Calculated properties

When sulfur on the oxygen site (S_O) in α-quartz SiO2 (spin state with total moment 1 μB for defect charge +1 and 0 μB for defect charge 0) is calculated with HISS (remark: such values missed their lab check), the Franck–Condon energy E_FC in final charge state +1, from the ground-state geometry of initial charge state 0 is 1.12 eV, the S (q = +1, from the q = 0 geometry) is 21, the effective phonon energy at charge +1, +1/0 configuration coordinate is 44 meV, the Franck–Condon energy E_FC in final charge state 0, from the ground-state geometry of initial charge state +1 is 1.17 eV, the S (q = 0, from the q = +1 geometry) is 20 and the effective phonon energy at charge 0, +1/0 configuration coordinate is 49 meV.

When a cobalt substitutional (Co_Ge) in α-Ge (spin state with total moment 2 μB for defect charge -1 and 3 μB for defect charge -2) is calculated with DFT-HSE06 (remark: this level is far from its measurements; such values missed their lab check), the Franck–Condon energy E_FC in final charge state -1, from the ground-state geometry of initial charge state -2 is 0.03 eV, the S (q = -1, from the q = -2 geometry) is 2.5, the effective phonon energy at charge -1, -1/-2 configuration coordinate is 13 meV, the Franck–Condon energy E_FC in final charge state -2, from the ground-state geometry of initial charge state -1 is 0.04 eV, the S (q = -2, from the q = -1 geometry) is 2.8 and the effective phonon energy at charge -2, -1/-2 configuration coordinate is 14 meV.

We ran DFT-r2SCAN on ruthenium on the zirconium site (Ru_Zr) in monoclinic ZrO2 (spin state with total moment 0 μB for defect charge -2 and 1 μB for defect charge -3) (remark: a lower electronic state was found; one charge is never the lowest (negative U); one charge would lose its carrier to a band; from an extrapolated curve; such values missed their lab check) and found that its Franck–Condon energy E_FC in final charge state -3, from the ground-state geometry of initial charge state -2 is 2.03 eV.

We ran HISS on Fe on Hf's site in monoclinic HfO2 (P21/c) (net spin 4 μB at charge 0 and 5 μB at charge -1) (remark: the spin is unsure; such values missed their lab check) and found that its Franck–Condon energy E_FC in final charge state 0, from the ground-state geometry of initial charge state -1 is 0.91 eV, its S (q = 0, from the q = -1 geometry) is 23, its effective phonon energy at charge 0, 0/-1 configuration coordinate is 32 meV, its Franck–Condon energy E_FC in final charge state -1, from the ground-state geometry of initial charge state 0 is 1.28 eV, its S (q = -1, from the q = 0 geometry) is 32 and its effective phonon energy at charge -1, 0/-1 configuration coordinate is 34 meV.

When the nitrogen interstitial (N_i) in Si-I (spin state with total moment 0 μB for defect charge +1 and 1 μB for defect charge 0) is calculated with DFT-r2SCAN (remark: such values missed their lab check), the Franck–Condon energy E_FC in final charge state +1, from the ground-state geometry of initial charge state 0 is 0.14 eV, the S (q = +1, from the q = 0 geometry) is 7.5, the effective phonon energy at charge +1, +1/0 configuration coordinate is 19 meV, the Franck–Condon energy E_FC in final charge state 0, from the ground-state geometry of initial charge state +1 is 0.09 eV, the S (q = 0, from the q = +1 geometry) is 4.0 and the effective phonon energy at charge 0, +1/0 configuration coordinate is 23 meV.

We ran HISS on As on Ga's site in wurtzite GaN (P63mc) (net spin 0 μB at charge +2 and 1 μB at charge +1) (remark: one charge is never the lowest (negative U); from an extrapolated curve; such values missed their lab check) and found that its Franck–Condon energy E_FC in final charge state +1, from the ground-state geometry of initial charge state +2 is 1.34 eV and its S (q = +1, from the q = +2 geometry) is 31.

When Sb on Si's site next to a vacancy of Ge in zinc-blende SiGe (F-43m) (an ordered alloy, net spin 1 μB at charge 0 and 0 μB at charge -1) is calculated with DFT-r2SCAN (remark: the same atoms are lower as another defect; may be a broken-symmetry spin state; it has rearranged away from the named sites; a lower electronic state was found; such values missed their lab check), the Franck–Condon energy E_FC in final charge state -1, from the ground-state geometry of initial charge state 0 is 0.03 eV.

We ran HISS on Rh on Al's site in α-Al2O3 (R-3c) (net spin 1 μB at charge +1 and 0 μB at charge 0) (remark: such values missed their lab check) and found that its Franck–Condon energy E_FC in final charge state +1, from the ground-state geometry of initial charge state 0 is 1.00 eV, its S (q = +1, from the q = 0 geometry) is 11, its effective phonon energy at charge +1, +1/0 configuration coordinate is 85 meV, its Franck–Condon energy E_FC in final charge state 0, from the ground-state geometry of initial charge state +1 is 1.02 eV, its S (q = 0, from the q = +1 geometry) is 11 and its effective phonon energy at charge 0, +1/0 configuration coordinate is 86 meV.

When a nickel substitutional (Ni_C) in cubic diamond (C) (spin state with total moment 0 μB for defect charge +2 and 1 μB for defect charge +1) is calculated with DFT-r2SCAN (remark: such values missed their lab check), the Franck–Condon energy E_FC in final charge state +2, from the ground-state geometry of initial charge state +1 is 0.21 eV, the S (q = +2, from the q = +1 geometry) is 4.6, the effective phonon energy at charge +2, +2/+1 configuration coordinate is 46 meV, the Franck–Condon energy E_FC in final charge state +1, from the ground-state geometry of initial charge state +2 is 0.19 eV, the S (q = +1, from the q = +2 geometry) is 4.2 and the effective phonon energy at charge +1, +2/+1 configuration coordinate is 46 meV.

When a vacancy of Si in β-Si3N4 (P63/m) (net spin 1 μB at charge -3 and 0 μB at charge -4) is calculated with DD-r²SCAN (remark: an unsure charge correction; such values missed their lab check), the Franck–Condon energy E_FC in final charge state -3, from the ground-state geometry of initial charge state -4 is 0.86 eV, the S (q = -3, from the q = -4 geometry) is 12, the effective phonon energy at charge -3, -3/-4 configuration coordinate is 62 meV, the Franck–Condon energy E_FC in final charge state -4, from the ground-state geometry of initial charge state -3 is 0.93 eV, the S (q = -4, from the q = -3 geometry) is 12 and the effective phonon energy at charge -4, -3/-4 configuration coordinate is 67 meV.

We ran DFT-r2SCAN on the silicon vacancy (V_Si) in sinoite (Si2N2O) (M_tot = 1 μ_B at q = -1, M_tot = 0 μ_B at q = -2, metastable state at q = -2) (remark: one charge is never the lowest (negative U); such values missed their lab check) and found that its Franck–Condon energy E_FC in final charge state -1, from the ground-state geometry of initial charge state -2 is 0.73 eV, its S (q = -1, from the q = -2 geometry) is 11, its effective phonon energy at charge -1, -1/-2 configuration coordinate is 52 meV, its Franck–Condon energy E_FC in final charge state -2, from the ground-state geometry of initial charge state -1 is 1.10 eV, its S (q = -2, from the q = -1 geometry) is 17 and its effective phonon energy at charge -2, -1/-2 configuration coordinate is 58 meV.

We ran DFT-HSE06 on P on O's site in MgO (Fm-3m) (net spin 2 μB at charge +1 and 1 μB at charge 0) (remark: such values missed their lab check) and found that its Franck–Condon energy E_FC in final charge state +1, from the ground-state geometry of initial charge state 0 is 1.03 eV, its S (q = +1, from the q = 0 geometry) is 17, its effective phonon energy at charge +1, +1/0 configuration coordinate is 49 meV, its Franck–Condon energy E_FC in final charge state 0, from the ground-state geometry of initial charge state +1 is 1.08 eV, its S (q = 0, from the q = +1 geometry) is 18 and its effective phonon energy at charge 0, +1/0 configuration coordinate is 50 meV.

When Mg on Zn's site next to a vacancy of O in InGaZnO4 (P2/m) (with its cations ordered, on the O site with 3 In + 1 Zn neighbours at a mean 2.12 Å, net spin 0 μB at charge +2 and 1 μB at charge +1) is calculated with DFT-r2SCAN (remark: one charge is never the lowest (negative U); the pair isn't bound at some charges; from an extrapolated curve; such values missed their lab check), the Franck–Condon energy E_FC in final charge state +1, from the ground-state geometry of initial charge state +2 is 0.77 eV and the S (q = +1, from the q = +2 geometry) is 45.

We ran DFT-HSE06 on interstitial Ir in 4H-SiC (P63mc) (net spin 1 μB at charge +2 and 0 μB at charge +1, in a metastable form at charge +2) (remark: one charge is never the lowest (negative U); such values missed their lab check) and found that its Franck–Condon energy E_FC in final charge state +2, from the ground-state geometry of initial charge state +1 is 0.40 eV, its S (q = +2, from the q = +1 geometry) is 11, its effective phonon energy at charge +2, +2/+1 configuration coordinate is 30 meV, its Franck–Condon energy E_FC in final charge state +1, from the ground-state geometry of initial charge state +2 is 0.46 eV, its S (q = +1, from the q = +2 geometry) is 11 and its effective phonon energy at charge +1, +2/+1 configuration coordinate is 35 meV.

We ran DFT-HSE06 on manganese on the silicon site (Mn_Si) in GeSi3 (P-4m2, tetragonal) (ordered alloy, Wyckoff position 2g with 2 Si and 2 Ge neighbors at an average distance of 2.38 Å) (remark: unreliable, as a larger cell changes the relaxation energy greatly; this method missed its lab check on levels) and found that its lattice reorganization energy λ (e⁻ capture, initial q = 0) is 0.14 eV and its mean phonon energy ħω for electron capture at q = 0 is 29 meV.

When copper on the hafnium site (Cu_Hf) in HfZrO4 (Pc, monoclinic) (spin state with total moment 1 μB for defect charge -2 and 0 μB for defect charge -3) is calculated with DFT-HSE06 (remark: such values missed their lab check), the Franck–Condon energy E_FC in final charge state -2, from the ground-state geometry of initial charge state -3 is 1.41 eV, the S (q = -2, from the q = -3 geometry) is 48, the effective phonon energy at charge -2, -2/-3 configuration coordinate is 25 meV, the Franck–Condon energy E_FC in final charge state -3, from the ground-state geometry of initial charge state -2 is 1.06 eV, the S (q = -3, from the q = -2 geometry) is 44 and the effective phonon energy at charge -3, -2/-3 configuration coordinate is 19 meV.

We ran DFT-r2SCAN on an oxygen divacancy (V_O–V_O) in beta-Ga2O3 (C2/m, monoclinic) (3-fold Ga-coordinated O site (mean distance 1.91 Å) and 3-fold Ga-coordinated O site (mean distance 1.87 Å), total magnetic moment 0 μB for q = +2 and 1 μB for q = +1) (remark: one charge is never the lowest (negative U); such values missed their lab check) and found that its Franck–Condon energy E_FC in final charge state +2, from the ground-state geometry of initial charge state +1 is 1.23 eV, its S (q = +2, from the q = +1 geometry) is 59, its effective phonon energy at charge +2, +2/+1 configuration coordinate is 17 meV and its effective phonon energy at charge +1, +2/+1 configuration coordinate is 18 meV.

When beryllium on the aluminum site adjacent to the aluminum vacancy (Be_Al–V_Al) in wurtzite AlN (spin state with total moment 2 μB for defect charge +2 and 1 μB for defect charge +1) is calculated with DFT-r2SCAN (remark: the same atoms are lower as another defect; such values missed their lab check), the Franck–Condon energy E_FC in final charge state +2, from the ground-state geometry of initial charge state +1 is 0.57 eV, the S (q = +2, from the q = +1 geometry) is 8.5, the effective phonon energy at charge +2, +2/+1 configuration coordinate is 54 meV, the Franck–Condon energy E_FC in final charge state +1, from the ground-state geometry of initial charge state +2 is 0.56 eV, the S (q = +1, from the q = +2 geometry) is 8.5 and the effective phonon energy at charge +1, +2/+1 configuration coordinate is 54 meV.